{"compound": "orthorhombic KAg₁₁V₄O₁₆", "space_group": "Pbca", "method": "PBE+U", "ΔH_f [eV/atom]": -1.31}